Compound; Symmetry; System; Method; Remark; Formation energy [eV]
AlCl3; R-3c; neutral Al interstitial, 32-atom cell, Cl-rich; DFT (PBEsol); doubtful: it includes the strain energy of another functional's geometry; 8.7
rutile vanadium dioxide; -; neutral O vacancy (Vac_O), supercell of 24 atoms, under oxygen-rich conditions; DFT (r2SCAN); doubtful: it includes the strain energy of another functional's geometry; 3.0
Cd1 Ga4 O8 Zn1; F-43m; neutral antisite Cd on the Ga sublattice (Cd_Ga), 28-atom cell, chemical potentials of the pure elements; DFT (PBEsol); -; 4.1
Hf2Ta3NbC6; Pm; neutral Hf-on-Ta antisite (site 3 of 3), 24-atom cell, from the pure elements; vdW-DF2; doubtful: it includes the strain energy of another functional's geometry; -0.7
Mo1 Nb1 Te4; P-6m2; neutral Nb vacancy (V_Nb), 24-atom cell, chemical potentials of the pure elements; DFT (r2SCAN); doubtful: it includes the strain energy of another functional's geometry; 2.8
thortveitite-type yttrium disilicate; -; neutral Y self-interstitial (Y_i), 33-atom cell, chemical potentials of the pure elements; DFT (PBE); -; 4.0
TiTaNbO6; C2/m; neutral Ta vacancy (site 2 of 2), 36-atom cell, from the pure elements; DFT (PBEsol); -; 2.5
ZrSSe; P3m1; neutral S-on-Se antisite (site 2 of 3), 36-atom cell, from the pure elements; r2SCAN+D3(BJ); -; -0.4
Ge3Si; P-6m2; neutral H interstitial, 32-atom cell, Si-rich; DFT (r2SCAN); -; 1.7
H6 La1 O6 Y1; P-6; neutral H vacancy (V_H) (site 2 of 2), 28-atom cell, chemical potentials of the pure elements; DFT (PBE); doubtful: it includes the strain energy of another functional's geometry; 2.7
Ge1 N4 Si2; Imma; neutral Ge vacancy (V_Ge), 56-atom cell, chemical potentials of the pure elements; DFT (r2SCAN); -; 6.8
yttrium niobate (YNbO4); P2/c; neutral O vacancy (V_O) (3-fold site), 24-atom cell, chemical potentials of the pure elements; SevenNet-0 (machine-learned potential); -; 6.0
Hf1 N4 Ti7; Amm2; neutral Ti vacancy (V_Ti) (site 3 of 4), 24-atom cell, chemical potentials of the pure elements; DFT (r2SCAN); -; 4.0
Al3 C3 Sc1; P6_3/mmc; neutral Al vacancy (V_Al) (4-fold site), 42-atom cell, chemical potentials of the pure elements; PET-OMat-S (machine-learned potential); -; 5.1
Ba2 O6 Sn1 Zr1; P4/mmm; neutral O vacancy (V_O) (next to 2 Zr), 30-atom cell, chemical potentials of the pure elements; DFT (PBEsol); -; 6.5
In3PAs2; P3m1; neutral P-on-In antisite (next to 4 As), 24-atom cell, from the pure elements; MACE-MPA-0 (machine-learned potential); -; 1.9
Sn4SSe7; -; neutral Sn vacancy (site 4 of 4) in a sheet, 36-atom cell, from the pure elements; DFT (PBE); -; 3.9
Hf1 Se4 Ta1; P-3m1; neutral antisite Hf on the Ta sublattice (Hf_Ta), 24-atom cell, chemical potentials of the pure elements; r2SCAN+rVV10; doubtful: it includes the strain energy of another functional's geometry; -1.9
lithium antimonide (Li3Sb); Fm-3m; neutral Sb vacancy (V_Sb), supercell of 64 atoms, under lithium-rich conditions; PBE+D3(BJ); doubtful: it includes the strain energy of another functional's geometry; 1.0
Ge3 N8 Si2 Sn1; Pm; neutral N vacancy (V_N) (site 2 of 8), 28-atom cell, chemical potentials of the pure elements; DFT (PBE); doubtful: it includes the strain energy of another functional's geometry; 1.6
Cd3 Na2 S4; P-43m; neutral Na vacancy (V_Na) (site 1 of 2), 36-atom cell, chemical potentials of the pure elements; PET-MAD-S 1.6 (machine-learned potential); -; 2.2
BaAg4Sb2; R-3m; neutral Ag vacancy (7-fold site), 28-atom cell, from the pure elements; DFT (PBE); doubtful: it includes the strain energy of another functional's geometry; 0.2
Ga6 N5 P1; P3m1; neutral Li at an interstitial site (Li_i), 36-atom cell, chemical potentials of the pure elements; PET-OMat-S (machine-learned potential); -; 0.6
Mg3Zn5O8; Imm2; neutral O vacancy (site 4 of 4), 32-atom cell, from the pure elements; MACE-MPA-0 (machine-learned potential); -; 4.6